DFT results

r2SCAN+D3(BJ) run on platinum sesquisulfide (C2/m) finished: density of states within about 0.4 eV of the Fermi energy = 0.223 states/eV per atom
r2SCAN meta-GGA run on SnNbTa (I4mm), neutral vacant Ta site (Va_{Ta}), 27-atom cell finished: density of states within about 0.4 eV of the Fermi energy = 0.540 states/eV per atom
r2SCAN meta-GGA run on Pd3CuZn (Cmcm), neutral Zn vacancy, 30-atom cell finished: density of states within about 0.4 eV of the Fermi energy = 0.631 states/eV per atom
r2SCAN-L run on RuCrMo₂N₄ (P3m1) finished: density of states within about 0.4 eV of the Fermi energy = 0.671 states/eV per atom
r2SCAN+rVV10 run on TiNbCoSi2 (C2/m) finished: density of states within about 0.4 eV of the Fermi energy = 0.572 states/eV per atom
r2SCAN+SOC run on delta-titanium(III) nitride, Pd at the Ti position (Pd_{Ti}), 1 in 27 finished: density of states within about 0.4 eV of the Fermi energy = 0.376 states/eV per atom
r2SCAN meta-GGA run on TiAl2 (Cmmm), Ag substituting for Ti, 5.56% Ag finished: density of states within about 0.4 eV of the Fermi energy = 0.444 states/eV per atom
optB88-vdW run on W₃TaS₅Se₃ (Pm), vanadium at the W position (next to 2 S and 4 Se), 1 in 6 finished: density of states within about 0.4 eV of the Fermi energy = 0.304 states/eV per atom
rVV10 run on Ga₅IrHf (P4/mmm) finished: density of states within about 0.4 eV of the Fermi energy = 0.373 states/eV per atom
GFN1-xTB (tight binding) run on Mo₃ZrS₈ (Imm2), Cl at the S position (Cl_{S}) (site 2 of 4), 1 in 16 (remark: doubtful: it relaxed to a cell whose proportions differ from the given one's by over 8%) finished: density of states within about 0.4 eV of the Fermi energy = 0.306 states/eV per atom
GGA-PBEsol run on Pt3Ag (P-6m2), neutral N interstitial, 36-atom cell finished: density of states within about 0.4 eV of the Fermi energy = 1.021 states/eV per atom
GGA-PBEsol run on Al₆CuTa (P4/mmm) finished: density of states within about 0.4 eV of the Fermi energy = 0.506 states/eV per atom
r2SCAN+rVV10 run on TaMo3Ge4Si4 (Pm), Al substituting for Si (next to 3 Ge, 3 Mo, 2 Si and 2 Ta), 1 in 8 finished: density of states within about 0.4 eV of the Fermi energy = 0.282 states/eV per atom
HISS run on GaAl6P3As4 (C2/m) finished: density of states within about 0.4 eV of the Fermi energy = 0.281 states/eV per atom
r2SCAN meta-GGA run on CuSr₂Ba₂ (P4/mmm) finished: density of states within about 0.4 eV of the Fermi energy = 1.055 states/eV per atom
N12 run on Ga₈Co₄Y (I4/mmm) finished: density of states within about 0.4 eV of the Fermi energy = 0.699 states/eV per atom
r2SCAN+rVV10 run on L12 Ni₃Ge, Ru at the Ge position (Ru_{Ge}), 1 in 8 finished: density of states within about 0.4 eV of the Fermi energy = 0.695 states/eV per atom, DOS spin polarization near EF = -21.08 %, total spin magnetic moment of the cell = 6.158 μB, highest spin magnetic moment among all atomic sites = 1.616 μB
TASK run on Yb4Os7Ge6 (Im-3m), La substituting for Yb, 1 in 8 finished: density of states within about 0.4 eV of the Fermi energy = 0.726 states/eV per atom
HSE03 run on FeNbGe (Pnma) finished: density of states within about 0.4 eV of the Fermi energy = 0.491 states/eV per atom
SOGGA11 run on Al₃Ni₂Ru₂Ti (Amm2), Co at the Ru position (Co_{Ru}), 12.5% Co finished: density of states within about 0.4 eV of the Fermi energy = 0.512 states/eV per atom
BEEF-vdW run on GaCo₂Cr (Fm-3m), Si at the Ga position (Si_{Ga}), 1 in 8 finished: density of states within about 0.4 eV of the Fermi energy = 0.951 states/eV per atom, DOS spin polarization near EF = 79.61 %, total spin magnetic moment of the cell = 25.16 μB, highest spin magnetic moment among all atomic sites = 1.811 μB
MS-PBEl run on Al₂CuIr (Fm-3m), neutral Ir on the Cu site (Ir_{Cu}), 32-atom cell finished: density of states within about 0.4 eV of the Fermi energy = 0.321 states/eV per atom
r2SCAN meta-GGA run on Al₄ZnNi₂Ti (I4/mmm), Ta at the Ti position (Ta_{Ti}), 1 in 4 finished: density of states within about 0.4 eV of the Fermi energy = 0.367 states/eV per atom
GGA-PBEsol run on Ti4Ni2O (Fd-3m), Sn substituting for Ti (16-fold site), 1 in 16 finished: density of states within about 0.4 eV of the Fermi energy = 1.001 states/eV per atom, DOS spin polarization near EF = 1.79 %, total spin magnetic moment of the cell = 1.962 μB, highest spin magnetic moment among all atomic sites = 0.237 μB